According to rev-vdW-DF2, the loss of one H atom from adsorbed HCO to the Co(0001) surface, leaving CO* and H* (remark: not checked against measurements) has a reaction energy (each species adsorbed separately) of -1.08 eV.
According to optB88-vdW//r²SCAN+rVV10, the reaction SiMe3(NEt2) → SiMe3* + NEt2* (SiMe3(NEt2) = (diethylamino)trimethylsilane) on clean (110) surface of molybdenum (1.12 nm² cell) (remark: not checked against measurements) has a reaction energy (from the separated reactants to the adsorbed products) of -2.20 eV.